DFT-HSE06 run on CuAgHgGeSe3Te (space group P1) finished: mixing enthalpy with respect to Cm Ag2HgGeSe3Te and Cm Cu2HgGeSe3Te = 2.196 meV per atom